r2SCAN meta-GGA run on K2NiF4-type ZrBa2O4, neutral oxygen vacancy (V_O), O-rich finished: formation energy = 6.61 eV
the study of doping limits (r2SCAN, against HSE06's band edges) run on Hg5In2S8 (C2) finished: p-type doping limit above the valence-band top = 1.11 eV, n-type doping limit below the conduction-band bottom = -0.28 eV
the study of doping limits (r2SCAN+rVV10, against HSE06's band edges) run on ScInS3 (Cmc21) finished: n-type doping limit below the conduction-band bottom = 0.19 eV, p-type doping limit above the valence-band top = 0.48 eV
r2SCAN meta-GGA run on Ru4Ti3Si (P4/mmm) finished: net magnetic moment = 0.00 μB per atom
r2SCAN+rVV10 run on Hg2Mg3Se5 (Imm2) finished: volume = 27.1 Å³ per atom
r2SCAN+U+rVV10 run on double perovskite MgSr2TeO6(001) (I4/m) (remark: may be polar) finished: surface energy = 1.60 J/m²
r2SCAN meta-GGA run on WNa3N3(010) (Cc) finished: ionization potential = 2.23 eV
PET-MAD, on structures that it relaxed and DFT didn't run on SnMnLi2O4(100) (I-4m2) (remark: on (100), N nearest to Mn, H to Sn) finished: barrier to splitting gaseous NH3 by a learned potential, which relaxed the structures = 0.82 eV, barrier to splitting adsorbed NH3 by a learned potential, which relaxed the structures = 2.16 eV, transition-state energy for splitting NH3 by a learned potential, which relaxed the structures = 0.82 eV
r2SCAN meta-GGA run on NaCu2NbS4 (Ama2), (010) surface finished: ionization potential = 5.22 eV
r2SCAN meta-GGA run on Co3Tm2Si5 (C2/c) (remark: 4f moments left out; the magnetic order is undecided) finished: largest atomic moment = 0.55 μB, magnetisation = 0.05 T, size of the spin polarisation at Fermi level = 2 %
r2SCAN with spin-orbit coupling, by independent particles and with the shift to HSE06's gap, at 589 nm run on orthorhombic bismuth vanadium tetraoxide, gap: HSE06, wavelength: 589, thickness: 500 finished: refractive index at 589 nm, if that lies below the direct gap with spin-orbit coupling = 2.53, birefringence at 589 nm, if that lies below the direct gap with spin-orbit coupling = 0.081
r2SCAN meta-GGA run on Ag2PdLa (I4/mmm) finished: net magnetic moment = 0.00 μB per atom
r2SCAN+rVV10 run on PdBi24Te23Se24(01-1) (P1) (remark: may be polar) finished: surface energy = 0.32 J/m²
r2SCAN+rVV10 run on Cd2MgTeSe2(010) (Cmc2_1) finished: ionization potential = 6.06 eV
the study of adsorption in BEEF-vdW (on RPBE's structures) run on WTi4C4N(10-110) (R-3m) finished: spread of the adsorption energy of H over BEEF-vdW's ensemble = 0.12 eV
r2SCAN+rVV10 run on AgGaTe2 (P-4m2), (113) surface (remark: perhaps lowered by a distortion) finished: surface energy = 0.42 J/m²